Computed values

Pr2GeAs in Cmcm, no. 63 / vdW-DF-cx / ρ_calc 6.75 g cm⁻³ / formation energy with respect to competing phases 12 meV atom⁻¹ / density of states at the Fermi level 0.39 per eV per atom
yttrium silver fluoride (YAgF4) in P4/mmm, no. 123, (100) surface plane / r2SCAN meta-GGA / surface formation energy 0.51 J m⁻²
bismuth gallium sulfide (Bi4Ga2S9) in P-3c1, no. 165 / Boltzmann equation in r²SCAN+rVV10 / r2SCAN BTE mode-averaged phonon linewidth normalized by frequency at 300 K 8.45 %
chalcopyrite CuGaSe2 in I-42d, no. 122 / HSE06 hybrid DFT / E_f -0.64 eV per atom; vs measured: formation enthalpy -316.6 kJ/mol
Hf2(CN2)N2 in P-3m1, no. 164, temperature: 300 / Boltzmann equation in PET-MAD, on a structure that the potential relaxed and DFT didn't / wave-like tunneling fraction of κL at 300 K from the Boltzmann transport equation with a machine learning potential 4.87 % / proportion of heat-carrying phonon scattering due to 4-phonon interactions at 300 K (Peierls-Boltzmann equation, machine-learning force field) 19.1 % / thermal-conductivity-weighted median phonon mean free path at 300 K from the BTE with a machine-learning interatomic potential 14.1 nm / phonon thermal conductivity along a at 300 K from the BTE with MLIP force constants 4.37 W/m·K / lattice contribution to the thermal conductivity along b at 300 K (Boltzmann transport, ML interatomic potential) 4.37 W/m·K / κL along c at 300 K (MLIP-BTE) 4.46 W/m·K
B32 LiGa / r2SCAN meta-GGA / r2SCAN square-wire resistivity ρ (w = 8 nm, T = 300 K, any SOC correction included) 158.2 μΩ cm / electron transport relaxation time τtr at 300 K (Drude model, r2SCAN, incl. any SOC correction) 32.3 fs / ρph(77 K) from Ziman's resistivity formula 6.12 μΩ cm / r²SCAN intraband plasma frequency with spin-orbit coupling correction, if any 2.00 eV / (1/ρ)(dρ/dT) of the phonon-limited resistivity at 300 K in r2SCAN with any SOC correction 0.363 % per K / maximum-to-minimum directional resistivity ratio from r2SCAN with any spin-orbit coupling correction 1.00
dysprosium scandium sulfide (DyScS3) in Pnma, no. 62 / r2SCAN meta-GGA / G-modulus 39 GPa / Young's modulus (Y) 101 GPa
mercury zinc telluride (HgZn3Te4) in I-42m, no. 121, temperature: 300 / Boltzmann equation in r²SCAN+rVV10 / average κ_lat (r2SCAN+vdW, 300 K) 2.82 W/m·K / minimum over directions of the lattice thermal conductivity κl at 300 K from r2SCAN Boltzmann transport 2.56 W/m·K / κph anisotropy ratio (max/min, 300 K, r2SCAN-BTE) 1.15 / r2SCAN BTE mode-averaged phonon linewidth normalized by frequency at 300 K 1.76 % / off-diagonal fraction κOD/κL at 300 K (BTE, r2SCAN) 2.99 %
Sb2OS2 in P-1, no. 2 / r²SCAN with independent particles and HSE06's gap, where absorption reaches 1 per μm / photon energy at which the absorption coefficient reaches 1 μm⁻¹ 1.81 eV
Ni5ZrO4(BO3)2 in Pmc21, no. 26 / Meep, on r²SCAN+U with the gap of HSE06 / wire-grid PER at 248 nm 5.2 dB / TM transmittance of the wire-grid polarizer at 248 nm 82 %
Cu2ZnSiTe2S2 in C2, no. 5, (100) surface plane / r2SCAN meta-GGA (remark: may be polar) / surface formation energy 0.87 J m⁻²
intermetallic Sr3Zn3Al in Cmcm, no. 63 / r2SCAN meta-GGA / ρ_calc 4.19 g cm⁻³ / formation energy with respect to competing phases 3 meV atom⁻¹ / cohesive energy of the solid 2.15 eV per atom / density of states at the Fermi level 0.54 per eV per atom
Au2AlBS4 in I-4, no. 82 / BSE on r²SCAN / B K-edge linear dichroism 3.71 Mb
scandium indium sulfide (ScIn2S4) in Imma, no. 74 / r2SCAN meta-GGA / G-modulus 17 GPa / Young's modulus (Y) 47 GPa
copper beryllium gallium selenide (CuBeGaSe3) in Cm, no. 8 / r²SCAN+rVV10 / LTC in the direction of easiest heat flow at 300 K from the phonon Boltzmann equation at the r2SCAN level 13.06 W/m·K
intermetallic YCdPb in P-62m, no. 189 / r2SCAN meta-GGA / net magnetic moment μ 0.00 Bohr magnetons per atom
ZrAsTe in Immm, no. 71 / r2SCAN meta-GGA / G-modulus 45 GPa / Young's modulus (Y) 111 GPa
Ti2GaN in P63/mmc / phonons alone in r²SCAN, at 300 K / electronic mean free path ℓ at T = 300 K calculated with r²SCAN 7.7 nm
titanium niobium carbide (TiNb2C3) in C2/m, no. 12 / r²SCAN+rVV10 / bulk modulus 300 GPa
intermetallic Er6Ga2Al in Immm, no. 71 / r²SCAN+rVV10 / average interband ε2 from 800 to 2500 nm 37.9 / volume-normalized absorption cross-section of a small spherical particle in water, averaged over λ = 700–1350 nm 4.9 μm² per μm³ / volume-normalized absorption cross-section of a small spherical particle in water, averaged over λ = 400–700 nm 19.5 μm² per μm³
gallium sulfide (Ga2S3) in P-3m1, no. 164 / HSE06+D3 / theoretical direct gap Eg^dir 1.51 eV / ρ_calc 4.25 g cm⁻³ / formation energy with respect to competing phases 129 meV atom⁻¹; vs measured: Ga2S3 (Cc): band gap 2.8 eV, density 3.65 g/cm³ (298 K)
silver cadmium indium sulfide (AgCdInS3) in Cm, no. 8 / strained cells' levels (r²SCAN, without spin-orbit coupling) / hole deformation potential 2.3 eV
CdGaON in Pmn21 / DD-RSH-CAM with spin-orbit coupling / theoretical difference between the lowest direct and fundamental band gaps (E_dir − Eg) in DD-RSH-CAM 0.00 eV
intermetallic HfNi2ZnAl4 in I4/mmm, no. 139, (114) surface plane, no spin / r2SCAN meta-GGA / surface formation energy 1.76 J m⁻²